With PBEsol+D3, we obtain for a (11-20) slab of Na5HCl4 (R-3m) (film thickness 7.8 Å) a calculated minimum vertical band gap of 3.319 eV.

Calculations on a (001) surface slab of PtY2Si (~7 Å thick, indexed on the ordered crystal's axes, outermost Y replaced by Sc) with PBEsol yield a work function φ of 3.21 eV.

With PBEsol, we obtain for CuAuY2Si2 (P-6m2) a density of states within about 0.2 eV of the Fermi energy of 0.455 states/eV per atom, a VRH shear modulus G of 55.28 GPa, a polycrystalline Young's modulus (Hill) of 141.2 GPa, an elastic tensor component C11 of 219.7 GPa, an elastic tensor component C12 of 79.29 GPa and an elastic tensor component C13 of 76.46 GPa.

With PBEsol, we obtain for a (11-20) slab of SnAuU (P6_3/mmc) (film thickness 5.0 Å) a density of states within about 0.2 eV of the Fermi energy of 1.492 states/eV per atom, a spin polarization around the Fermi energy of 64.16 % and a largest atomic spin magnetic moment of 2.431 Bohr magnetons.